Calculated properties

At the PBE0-D3(BJ) on r2SCAN+rVV10 geometries level, the reaction Mg-O + NH3 → Mg-NH2 + H-O of one molecule with one Mg-O bond in glassy CaMgSi2O6 (at one 2.01 Å bond picked for a low transition state, with the attacked Mg bonded to 4 O, and the leaving O to 1 Si, 2 Mg and 1 Ca at angles of 87°, 113° and 126° to the bond) (remark: not checked against measurements; a learned potential made the glass; other bonds change too; the search is unsure in glasses with a metal) shows a pre-reaction complex (PRC) formation energy from the free gas molecule and the empty glass host of -0.46 eV.
At the r2SCAN+rVV10 level, one Xe atom in glassy GeSe2 (lowest-energy interstitial site of one cell, centre 1.84 Å from the nearest pristine host atom, shortest contact with the host Xe···Se 3.60 Å) (remark: not checked against measurements; a learned potential made the glass; counted from a lower form of the glass) shows an E_sol (vs. free gas, < 0 if bound) of -0.15 eV and a solution-energy zero-point correction ΔE_ZPE of 0.01 eV.
According to rev-vdW-DF2, atomic H adsorbed on Ni-terminated δ-Ni2Si(100) (axes b < a < c) precovered with 5.7 Cl per nm² (1.05 nm² cell) (remark: this method missed its lab check on clean surfaces) has a formation energy E_f with respect to gaseous H2 of -0.28 eV and a change in adsorbate binding energy from the clean surface (positive = weakened, negative = strengthened) of -0.01 eV.
According to r2SCAN+rVV10//rev-vdW-DF2, surface reaction SiH3N(CH3)2* → N(CH3)2* + SiH3* over Si-terminated C54-phase TiSi2(111) pre-covered by 10.3 Cl atoms per square nanometre (in-plane cell area 1.36 nm²) (remark: the same calculation in rev-vdW-DF2 missed its lab check on clean surfaces' barriers; the layer has a lower arrangement that the search missed; the barrier may be too high, as the path starts above the reactants' lowest state; the surface itself rearranges; counts from the reactant's rearranged layer; the top may be too high, as its layer is in a higher form than the reactant's; may include a further rebuilding of the surface; DFT didn't follow the whole path) has an energy of the activated complex relative to the reactant in the gas phase of 2.38 eV.
According to r2SCAN+rVV10, a cluster of 3 silver atoms on the tungsten (110) surface with half a monolayer of oxygen ordered (2×1) in threefold hollow sites (lowest-energy structure found, unreacted with the surface) (remark: this method missed its lab check) has a cluster binding energy per atom vs. separated adatoms on the surface (positive = bound) of 0.16 eV, an energy required to detach a single atom from the cluster onto the bare surface as an isolated adatom of 0.26 eV, an E_f/atom, referenced to the bulk metal of 0.50 eV and an E_bind per atom, free-atom reference (positive = stable) of 2.67 eV.
According to rev-vdW-DF2//r2SCAN+rVV10, the reaction Fe* + Cl* + HI(g) → FeI* + HCl(g) at a top Fe atom (originally bonded to 5 Cl) on FeCl2(10-14) (1.50 nm² cell) (remark: not checked against measurements; its electronic state is in doubt) has a ligand uptake energy (negative = exothermic) of -0.15 eV.
At the ωB97M-V//ωB97X-D3(BJ) level, the gas-phase protolysis Al(CH3CH(CH3)O)(CH3)F + HF → Al(CH3CH(CH3)O)F2 + CH4 (remark: this method missed its lab check on activation energies) shows an enthalpy of activation at 298 K (singlet pathway, from separated reactants) of -18.4 kJ mol⁻¹.
According to LAK on r2SCAN geometries, an O atom (bonded to 4 In at 2.08 to 2.24 Å) in non-crystalline In-Zn oxide of metal composition In:Zn = 5:1 (defect-free quenched configuration #3) (remark: such values missed their lab check; a learned potential made the glass) has a C_Q(¹⁷O) of 1.00 MHz.
At the r2SCAN+rVV10 level, one Kr atom in glassy Nb2O5 (at rest in the deepest energy well of a single cell, centered 2.71 Å from the closest atom of the undisturbed matrix, with a closest contact of 2.90 Å between Kr and O) (remark: a learned potential made the glass) shows a QTAIM charge of Kr of 0.02 e, a maximum host-atom displacement of 0.31 Å and a deformation energy of the glass of 0.19 eV.
At the rev-vdW-DF2 level, an ordered monolayer of the alcohol C12H26O (R-OH → RO* + ½ H2, R = dodecyl) on pristine (110) face of NiAl (remark: not checked against measurements; a small difference, which magnifies errors) shows a differential reaction energy per molecule from 3.46 to 4.33 molecules/nm² (negative = favorable) of -2.3 eV.
At the DFT (r2SCAN) level, an O atom (bonded to 2 In and 2 Zn; 3.87 Å from the defect) at interstitial H (charge -1; as a hydroxyl; nearest metals Zn at 2.5 Å, Zn at 2.6 Å, Ga at 2.6 Å, Zn at 2.7 Å and Zn at 3.0 Å) in amorphous In-Ga-Zn oxide (In:Ga:Zn = 5:1:6) (remark: such values missed their lab check; a learned potential made the glass; it may ionize in a larger cell; metals trap two of the electrons, and in HSE06 such forms are almost never as stable as charge +1; includes a lasting rearrangement of the glass; the sign means little, as η is near 1) shows a C_Q(¹⁷O) of -2.82 MHz and an asymmetry parameter η of the electric field gradient tensor of 0.97.
At the HISS level, N on Si's site near the interface of SiO2 on Si(001) (8.9 Å into the Si from interface 1, at a site bonded to 4 Si) (remark: one site in one model; the same calculation in HSE06 missed its lab check) shows a defect level (+1/0) above E_V of silicon of 0.52 eV and a defect level (0/-1) above E_V of silicon of 1.24 eV.
According to DFT (r2SCAN), an ordered alloy with tin at a site fraction x = 1/16 on the ruthenium sublattice of Ru (P63/mmc, No. 194) (cell formula Ru15Sn, SG P-6m2, charge 0, tensile axis [0001], other σ_ij = 0) (remark: run without spin, though a magnetic state lies lower at the highest stress) has an E_strain at tensile strain ε = 1% of 2.0 meV per atom, an E_strain at tensile strain ε = 2.5% of 12.2 meV per atom, an E_strain at tensile strain ε = 5% of 46.3 meV per atom, an E_strain at tensile strain ε = 7.5% of 97.6 meV per atom, an E_strain at tensile strain ε = 8.8% of 128.0 meV per atom and an E_strain at tensile strain ε = 10% of 160.2 meV per atom.
According to CCSD(T)//ωB97X-D3(BJ), gas-phase dissociative attachment (e + HfCl3(NSi2H6) → NSi2H6⁻ + HfCl3) (remark: not checked against measurements) has a thermodynamic threshold (T = 0 K) of 2.05 eV.
At the r2SCAN with a full core hole level, an O atom (neighbours Zn at 1.99 Å (which has 4 O), In at 2.13 Å (5 O), In at 2.14 Å (5 O), In at 2.15 Å (5 O); 2.81 Å from the defect) at an O vacancy (charge +2; the missing O was bonded to 3 In and 1 Zn; nearest metals In at 2.0 Å, Zn at 2.2 Å, In at 2.4 Å, In at 2.5 Å and In at 3.5 Å) in non-crystalline In-Zn oxide of metal composition In:Zn = 1:1 (broadened by 1 eV, energy scale aligned to the experimental peak of ZnO) (remark: such values missed their lab check; a learned potential made the glass) shows an O K-edge absorption onset at a cross section of 0.25 Mb of 532.16 eV, a center of gravity of the O K-edge absorption from 528 to 548 eV of 538.17 eV, an O K-edge XANES peak energy (peak 1 of 2) of 533.5 eV and an energy of the 2nd of 2 maxima in the oxygen K-edge X-ray absorption spectrum of 535.6 eV.
According to DFT-PBEsol, the band of the Zn-O stretch of O bonded to two Ga and two Zn (mixed with the Zn-C stretch of CH2 bonded to C and Zn; one mode per cell) at the reacting site before the step O-H* + O-ZnEt* → (O)2Zn* + C2H6 (earlier: ZnEt2 binds at O-H and loses Et as C2H6) on a-InGaZnO4 (6.9 OH/nm²) (in-plane cell area of 1.2 nm²) (remark: not checked against measurements; one small patch, and a learned potential made the glass; rough, from few k-points) has an infrared band strength per cell, summed over the two in-plane axes of 89 km/mol.
At the rev-vdW-DF2 level, the reaction SiH3CH3* → CH3* + SiH3* on Si-terminated tetragonal WSi2(112) precovered with 12.9 O per nm² (1.24 nm² cell) (remark: this method missed its lab check on clean surfaces' barriers; the surface itself rearranges; the layer rearranges into a higher form than its reference, and a lower one may exist; may include a further rebuilding of the surface; it binds differently on the clean surface) shows an E_TS(covered) − E_TS(clean), both relative to the gas phase of 2.03 eV.
At the RPBE//rev-vdW-DF2 level, SiFN(CH3)2* → SiN(CH3)2* + F* on Si-terminated HfSi(210) (b < c < a) (remark: not checked against measurements) shows a surface reaction energy ΔE, each adsorbate in its own cell of -0.12 eV.
According to DFT (LDA), a bilayer of ZrSSe (S-Zr-Se from the bottom) on ZrSe2 sliding from AbC AcB to AbC BaC stacking (sites lettered from the bottom, anions in capitals, strained to a common lattice) (remark: not checked against measurements; rough, as the gap is nearly or fully closed) has a change in the electrostatic potential offset (upper vacuum plateau minus lower) of -138.7 mV, a switchable vertical polarization in 2D (half the absolute difference in areal dipole density between the two states) of 0.614 pC/m, an energy barrier to interlayer sliding away from AbC BaC stacking of 10.94 meV per unit cell, an E_b per area for sliding from AbC BaC stacking order of 0.931 meV/Å^2, an energy barrier to interlayer sliding away from AbC AcB stacking of 10.50 meV per unit cell and an ideal interlayer shear strength for sliding from AbC BaC stacking of 213 MPa.
At the PBE0-D3(BJ) on r2SCAN+rVV10 geometries level, the reaction Si-O + NH3 → Si-NH2 + H-O of one molecule with one Si-O bond in B-doped silica glass with B/Si = 4/15 (simulated as Si30B8O72) (one representative site, d(Si–O) = 1.61 Å, ∠Si–O–Si = 144°, attacked Si bound to 4 O, leaving O to 2 Si) (remark: the glass is a bond-switching model) shows a calculated band gap E_g at Γ of the pristine host (no molecule present) of 8.28 eV, a calculated zone-center band gap of the supercell with the intact molecule next to the reaction site of 6.87 eV, a calculated Γ-point band gap of the cell at the transition state of 7.52 eV and a calculated E_g(Γ) of the product cell of 6.94 eV.
According to DFT (r2SCAN), an O atom (bonded to 1 Ga and 3 Zn; 3.62 Å from the defect) at an O vacancy holding one H (charge -1; as H on metal; the missing O was bonded to 1 In, 1 Ga and 2 Zn; nearest metals Zn at 1.6 Å, Zn at 1.8 Å, Ga at 2.2 Å, In at 2.3 Å and Zn at 2.6 Å) in amorphous 1:3:6 indium-gallium-zinc oxide (remark: such values missed their lab check; a learned potential made the glass; it may ionize in a larger cell; metals trap two of the electrons, and in HSE06 such forms are almost never as stable as charge +1) has a C_Q(¹⁷O) of 1.79 MHz and an asymmetry parameter η of the electric field gradient tensor of 0.81.
At the PBE0-D3(BJ)//ωB97X-D3(BJ) level, the initial complex formed by RhCl3 and SiHCl3 en route to Rh(SiCl3)Cl2 and HCl via gas-phase silylation (in the singlet electronic state) (remark: not checked against measurements; a ground state's spin is unsure) shows an enthalpy minus the summed enthalpies of the isolated reactants, all at 298 K of -65.5 kJ mol⁻¹.
At the r2SCAN molecular dynamics level, a primary knock-on aluminum atom in cubic AlAs (F-43m, No. 216) (primary knock-on atom with 4 bonds to arsenic, 0 K simulation cell of 144 atoms, launched roughly 3° off [-1-1-1] and 68° from head-on toward a bonded neighbor, launch line passing 2.1 Å from the arsenic atom 4.2 Å ahead) (remark: not checked against measurements; from the kinematics of one head-on collision with a free atom) shows a threshold H ion energy for any lasting displacement damage of 62.6 eV, a threshold He ion energy for any lasting displacement damage of 19.3 eV, a threshold B ion energy for any lasting displacement damage of 10.6 eV, a threshold F ion energy for any lasting displacement damage of 8.96 eV, a threshold Ar ion energy for any lasting displacement damage of 9.03 eV and a threshold As ion energy for any lasting displacement damage of 11.2 eV.
According to r2SCAN+rVV10, an N atom (in NH4, which has no bond to the surface; bonded to 4 H; donating 5 H bonds to O) of reacted NH3 (turned into NH4 (with H from the slab, with no bond to the surface)) on OH-terminated α-Al2O3(0001) with terminal and bridging OH densities of 5.1 and 5.1 nm⁻², respectively (surface coverage 0.73 nm⁻²) (remark: other products may be lower) has a shortest N–H bond length of 1.03 Å, a max. N-H bond distance of 1.04 Å, a shortest donated H···O hydrogen-bond length of 1.76 Å and a vertical position with respect to the top non-H surface atom prior to adsorption of 0.3 Å.
According to DFT (r2SCAN), bulk AlP (F-43m) in which Se substitutes for 6.25% of the P (N_Se = 1.5×10²¹ cm⁻³) (without spin-orbit coupling, periodic arrangement of neutral dopant atoms, undoped bulk r2SCAN cell dimensions) (remark: not checked against measurements) has an E_F − E_CBM of the pure host at equal electron concentration with a homogeneous compensating background charge of 0.521 eV.
According to optB88-vdW//rev-vdW-DF2, the reaction CHCHCHCHCH* → CHCHCHCHC* + H* on Pt(111) (remark: not checked against measurements) has a surface reaction energy ΔE, each adsorbate in its own cell of 0.00 eV.
At the r2SCAN ΔSCF on r2SCAN+rVV10 geometries level, an O atom (bonded to C and Al, and to Mg of the surface) of intact adsorbed AlMe2(OiPr) on bare, unpassivated (100) MgO (surface coverage 0.71 nm⁻²) (remark: its lab check passed, but had no case like this) shows an E_B(O 1s) (adsorbate-free surface E_vac = 0, calibrated to one experimental line) of 535.64 eV, a ΔBE(O 1s) vs. the substrate peak of 1.77 eV, an O 1s core-level shift excluding final-state screening, relative to the same line of the substrate of 1.18 eV and an O 1s core-level shift from the substrate line (final-state part only) of 0.59 eV.
At the rev-vdW-DF2 level, the reaction MoO2(acac)2* + O* → MoO2(CH3C(O)CC(CH3)O)(acac)* + OH* on Mo(110) precovered with 9.1 O per nm² (1.75 nm² cell, acac: acetylacetonate) shows a C–H distance in the transition state, breaking bond of 1.59 Å, a H···O distance in the TS geometry (bond making) of 1.19 Å, an imaginary frequency of the transition state (magnitude, rigid slab) of 1357 cm^-1, a Bader charge on the adsorbate in the transition state (net) of -2.99 e and a ZPE correction to E_a,fwd of -0.16 eV.
According to DFT (r2SCAN), polar orthorhombic (Pca21) HfO2 with La on 3.12% of the cation sites, Y on 3.12% of the cation sites and compensating vacancies on 1.56% of the O sites (stress-free, one quasi-random Hf30LaYO63 cell, uniform polarization reversal with oxygen crossing the cation planes, through Pbcm) (remark: the same calculation in r2SCAN+rVV10 missed its lab check; real films switch at far lower fields) has a forward intrinsic coercive field (maximum-slope estimate from the switching path) of 18.8 MV/cm and a theoretical intrinsic coercivity from the steepest slope of the polarization-reversal path, backward of 18.7 MV/cm.
At the r2SCAN+rVV10 level, a ZrSSe (S-Zr-Se from the bottom) on SnS2 bilayer with the top layer displaced halfway from the AbC AbC toward the AbC BcA stacking (bottom-up stacking notation, uppercase anions, strained into a commensurate 1×1 cell) (remark: not checked against measurements) shows an E − E(AbC AbC) of 21.21 meV per unit cell, an interlayer distance between facing atomic planes of 3.158 Å and an electrostatic potential step Δφ across the slab (vacuum above minus below) of -38.9 mV.
At the optB88-vdW//rev-vdW-DF2 level, HI adsorbed on Si-terminated IrSi(011) (axes b < a < c) precovered with 8.9 I per nm² (1.57 nm² cell) (remark: the same calculation in rev-vdW-DF2 missed its lab check on clean surfaces; an adsorbed state may be short-lived; it binds differently on the clean surface) shows a change in adsorbate binding energy from the clean surface (positive = weakened, negative = strengthened) of 0.06 eV.
At the TASK level, V_O with 2 added H near the m-HfO2(001)/a-SiO2 interface (within monoclinic HfO2, 0.2 Å away from interface no. 1) (remark: one site in one model; a metastable level in HSE06; includes a wider rearrangement of the stack; the same calculation in HSE06 missed its lab check) shows a Fermi level above the monoclinic HfO2 VBM at which charge states +1 and 0 have equal formation energy of 2.29 eV.